Simulation summary

## rhombohedral Be2KBO3F2 (R32), neutral fluorine-site vacancy (VF), 36-atom cell
PBEsol results
average outward displacement of the defect's nearest neighbors: 0.073 Å
maximum displacement of a host atom from its unrelaxed position: 0.073 Å

## orthorhombic MoWV2S8 (Pmm2), neutral molybdenum-on-vanadium antisite defect (Mo_V) (site 2 of 2), 24-atom cell
PBE+D3(BJ) results
average outward displacement of the defect's nearest neighbors: 0.042 Å
maximum displacement of a host atom from its unrelaxed position: 0.044 Å